Calculated properties

| Compound | System | Functional | Remark | Result |
|---|---|---|---|---|
| Ti replacing Ni at the (101) twin boundary in NiSi with the MnP structure | lowest-energy site, one solute atom per 1.01 nm² | r2SCAN meta-GGA | - | shortest Ti-Ni distance from the solute 2.49 Å; shortest Ti-Si distance from the solute 2.56 Å; Bader charge of the Ti solute 1.46 e; Voronoi volume of the Ti solute 15.5 Å³ |
| reaction Co(iPr-amd)* + H* → Co* + HiPr-amd* on Co/Si-terminated CoSi(100) | HiPr-amd: N,N'-diisopropylacetamidine, iPr-amd: N,N'-diisopropylacetamidinate | optB88-vdW//rev-vdW-DF2 | the same calculation in rev-vdW-DF2 missed its lab check; only an estimate, as no saddle converged | activation barrier from the separately adsorbed reactants 1.86 eV |
| AlN (aluminum nitride) | C dopant on a N site neighboring an interstitial H atom (C_N–Hᵢ), charge -1, spin 1/2, about Cs symmetry, nucleus: Al with 4 N at 1.90 to 1.93 Å and 1 H at 2.10 Å, 2.1 Å from the atom with the most spin, mean of 2 alike | PBEsol on HSE06 geometries | this charge is never the stable one | quadrupole coupling eQVzz/h of ²⁷Al 2.28 MHz; net spin on the atom (in its Voronoi cell) 0.020 electrons |
| monoclinic (P21/c) HfO₂ with Gd on 3.12% of cation sites and F on 1.56% of anion sites | stress-free, Hf₃₁GdO₆₃F SQS supercell, one configuration | r2SCAN+rVV10 | not checked against measurements | energy relative to the polar Pca21 phase -39.6 meV per formula unit |
| gas-phase ion-pair formation e⁻ + Ni(MeCp)2 → Ni(MeCp)⁺ + MeCp⁻ + e⁻ | - | B2GP-PLYP-D3(BJ)//ωB97X-D3(BJ) | not checked against measurements; a ground state's spin is unsure | thermochemical threshold energy at 0 K 8.60 eV |
| GB diffusion of Mn in fcc Cu, Σ9 (221)[11̄0] symmetric tilt boundary | - | RPBE | the same calculation in r2SCAN missed its lab check; may depend on the cell's width | activation energy in the easiest direction minus the bulk's -0.80 eV; activation energy in the easiest direction minus the bulk's, plus the segregation energy -0.83 eV |
| surface reaction CoHCl_ads → CoCl_ads + H_ads on CoAl(110), Al/Co termination | - | rev-vdW-DF2 | the program warned about an electronic state | Co-H distance in the transition state (breaking bond) 2.19 Å; magnitude of the transition state's imaginary frequency (rigid slab) 432 cm-1; net Bader charge on the adsorbate in the transition state -0.69 e; zero-point correction to the forward barrier -0.05 eV |
| amorphous In-Ga-Zn oxide (In:Ga:Zn = 1:3:6) | O atom (bonded to 2 Ga and 1 Zn; to 3 Ga and 1 Zn without the defect; 3.55 Å from the defect) at an O vacancy (charge +2; the missing O was bonded to 1 Ga and 2 Zn; nearest metals Ga at 1.8 Å, Zn at 2.6 Å, Zn at 3.0 Å, Zn at 3.3 Å and Zn at 3.5 Å) | HSE06 on r2SCAN geometries | such values missed their lab check; a learned potential made the glass; includes a lasting rearrangement of the glass | quadrupole coupling C_Q of ¹⁷O 3.33 MHz |